Computed values

| Compound | Case | Method | Remark | Result |
|---|---|---|---|---|
| monoclinic hafnia | Zr replacing Hf, charge -1, spin 1/2, about C1 symmetry, nucleus: Hf with 7 O at 2.06 to 2.25 Å, 3.41 Å from the atom with the most spin | r2SCAN on HSE06 geometries | hardly checked against measurements for such a metal; the orbital term is left out, and may be large; the isotropic part lacks core polarization | isotropic ¹⁷⁷Hf hyperfine coupling a 8.45 MHz; axial ¹⁷⁷Hf hyperfine coupling b (A∥ = a + 2b) -0.73 MHz |
| Zn/Ti co-doped rocksalt GaN with 12.5% Zn and 12.5% Ti on the cation sites | 0 GPa, Ga₃₆Zn₆Ti₆N₄₈ quasirandom supercell, single configuration | DFT-LDA | the same calculation in r2SCAN+rVV10 missed its lab check | energy relative to the wurtzite phase 617.3 meV per formula unit |
| Ti(CH₃)* + H* → Ti* + CH₄* over the N/Ti-terminated TiN (100) surface | - | harmonic transition-state theory on RPBE//rev-vdW-DF2 | the saddle is only one stage's, and another may be higher; DFT didn't follow the whole path | log10 of the backward rate constant in s⁻¹ (300 °C, per site at unit coverages) 10.6 |
| methylated amorphous SiO₂ model of SiOCH (2.8 × 10¹⁴ Si-CH₃/cm², 1.4 × 10¹⁴ OH/cm²) following chemisorption by O-H* + WF₆ → O-WF₅* + HF | reaction WF5* + H2 → WHF4* + HF, 1.45 nm² periodic slab, gas held at 10 Pa | transition-state theory on r2SCAN+rVV10 | not checked against measurements; one patch of a glass that a learned potential made; the slab may have a lower form | Arrhenius activation energy of the reaction from the adsorbed state (250 °C) 1.73 eV; log10 of the prefactor of the reaction from the adsorbed state in s⁻¹ (250 °C) 9.4; log10 of the rate constant of the reaction from the adsorbed state in s⁻¹ (250 °C) -7.2; log10 of the reverse rate constant in s⁻¹ (250 °C) 9.5; Arrhenius activation energy of desorption of the gaseous product (250 °C) 0.32 eV; log10 of the prefactor of desorption of the gaseous product in s⁻¹ (250 °C) 15.8 |
| hydroxylated monoclinic ZrO₂ (1̄11) surface with a bridging OH density of 4.5 nm⁻² | reaction C6H6N* + H2 → aniline + H* at a full inhibitor layer of aniline (bound by aniline + OH* → C6H6N* + H2O; 2.3 per nm²), 1.33 nm² periodic slab, gas held at 10 Pa | transition-state theory on optB88-vdW//r2SCAN+rVV10 | r2SCAN+rVV10 missed its lab check on layers' densities and losses; with estimated vibrations | log10 of the net rate per site in s⁻¹, ignoring competing reactions (150 °C) -15.1; log10 of the net rate per site in s⁻¹, ignoring competing reactions (250 °C) -10.7; log10 of the net rate per site in s⁻¹, ignoring competing reactions (350 °C) -7.8; log10 of the net rate per site in s⁻¹, ignoring competing reactions (450 °C) -5.7 |
| the reaction Rh(CH2CHCH2)3(g) + 9 (CH3)2NNH2(g) → Rh(s) + 9 CH3NCH2(g) + 9 HCN(g) + 33/2 H2(g) | - | ωB97M(2) with measured sublimation enthalpies | the same calculation in ωB97M-V missed its lab check | reaction enthalpy at 298 K 10.74 eV |
| gas-phase dissociative electron attachment e⁻ + TaEtCl2 → TaCl2 + C2H5⁻ | - | r2SCAN-D4//ωB97X-D3(BJ) | not checked against measurements; a ground state's spin is unsure | thermochemical threshold energy at 0 K 3.18 eV |
| aqueous [Zr(CH4N2O)(OH)4(H2O)] | distorted octahedral, singlet, ligand bound by 1 carbonyl O; ligand, in any protonation state: urea | B3LYP-D4/C-PCM with no outer waters | - | O-H bond length of the most positive H 0.970 Å; zero-point energy 356.0 kJ/mol; coordination number of Zr 6 |
| a-SiBCN (8 at.% H, Si₂₈B₂₄N₅₄C₈H₁₀ supercell) | reaction Si-C + H2O → Si-OH + H-C of one molecule with one Si-C bond, pre-reaction complex at one representative 1.9 Å Si–C bond, attacked Si coordinated by 2 N and 2 C, leaving C by 2 B and 2 Si at 95°, 115° and 130° to that bond | r2SCAN+rVV10 | the glass is a bond-switching model | distance from the attacked Si to the leaving C 1.89 Å; distance from the attacked Si to the molecule's O 3.82 Å; distance from the molecule's O to the transferred H 0.98 Å; distance from the leaving C to the transferred H 4.36 Å |
| *CH₃CCH₃ → *CH₃CCH₂ + *H over W(110) | - | harmonic transition-state theory on RPBE//rev-vdW-DF2 | - | log10 of the forward rate constant in s⁻¹ (200 °C) 13.0; log10 of the forward rate constant in s⁻¹ (300 °C) 13.1; log10 of the forward rate constant in s⁻¹ (400 °C) 13.1; log10 of the backward rate constant in s⁻¹ (300 °C, per site at unit coverages) 2.2 |
| amorphous oxide of In and Zn in the atomic ratio 1:3 | In atom (neighbours O at 2.16, 2.18, 2.18, 2.20, 2.23 and 2.34 Å; nearest metal Zn at 3.03 Å), no defects, quench #4 | r2SCAN meta-GGA | not checked against measurements; a learned potential made the glass | initial-state In 1s binding-energy shift (relative to its element's mean in the defect-free film) -0.04 eV |
| a single Ir adatom at a B step (with a triangular microfacet), with Ag in every second site of its edge, of Ir(111) | - | transition-state theory on PBEsol with r2SCAN+rVV10's prefactor | the same calculation in r2SCAN+rVV10 missed its lab check on barriers; the adatom is metastable, as it's lower once it enters or rearranges the surface; the added element's arrangement is assumed | rate per path of hopping along the step's foot (25 °C) 5.8 s⁻¹; rate per path of hopping along the step's foot (100 °C) 1200 s⁻¹; rate per path of hopping along the step's foot (250 °C) 510000 s⁻¹; rate per path of hopping along the step's foot (400 °C) 1.5e+07 s⁻¹ |